Within transition-state theory on RPBE//r²SCAN+rVV10, the etch step (*O)SiF3 + COF2(g) → *OCOF + SiF4(g) (COF2 breaking the last Si-O back bond; once the site has reacted with 2 HF) on F-terminated α-cristobalite SiO2(101) (4.9 F nm⁻²) (1.63 nm² slab model) (remark: r2SCAN+rVV10 missed its lab check on barriers) is found to have a log10 of the rate of crossing the barrier in s⁻¹ (from the gas at 1 Torr, per free site, 25 °C) of -48.8, a log10 of the rate of crossing the barrier in s⁻¹ (from the gas at 1 Torr, per free site, 250 °C) of -28.0 and a log10 of the rate of crossing the barrier in s⁻¹ (from the gas at 1 Torr, per free site, 600 °C) of -16.8.

The reaction SiH4(g) + H* → SiH3* + H2(g) (exchange with a surface group; the molecule's Si atom gives one of its own H atoms to the leaving group, and takes the surface's) at a surface Si atom at a step's edge on H-covered Si(001)-2×1 with unrebonded SB steps (lateral cell area of 4.73 nm²) was studied in transition-state theory on RPBE//r²SCAN+rVV10 (remark: not checked against measurements; a lower path may exist), where its log10 of the rate of crossing the barrier in s⁻¹ (from the gas at 1 Torr, per free site, 400 °C) equals -12.4, its log10 of the rate of crossing the barrier in s⁻¹ (from the gas at 1 Torr, per free site, 600 °C) equals -8.2, its log10 of the rate of crossing the barrier in s⁻¹ (from the gas at 1 Torr, per free site, 800 °C) equals -5.5 and its log10 of the rate of crossing the barrier in s⁻¹ (from the gas at 1 Torr, per free site, 1000 °C) equals -3.6.

The etch step (*Ge)(*GeH)(*Si)SiH + HCl(g) → (*Ge)(*GeH)(*Si)SiCl + H2(g) (HCl replacing H) on Si0.5Ge0.5(100)-(2×1), with one H on each dimer atom (at a site where one Si atom starts bonded to H at 1.49, Si at 2.36, Ge at 2.40, Ge at 2.45 Å, 1.22 nm² cell) was studied in transition-state theory on r²SCAN+rVV10 (remark: this method missed its lab check on barriers; one random arrangement of the alloy), where its log10 of the rate of crossing the barrier in s⁻¹ (from the gas at 1 Torr, per free site, 25 °C) equals -14.1, its log10 of the rate of crossing the barrier in s⁻¹ (from the gas at 1 Torr, per free site, 250 °C) equals -6.6, its log10 of the rate of crossing the barrier in s⁻¹ (from the gas at 1 Torr, per free site, 600 °C) equals -2.4, its log10 of the rate constant of crossing the barrier in s⁻¹ (from the adsorbed state, 25 °C) equals -7.4 and its log10 of the rate constant of crossing the barrier in s⁻¹ (from the adsorbed state, 250 °C) equals 1.1.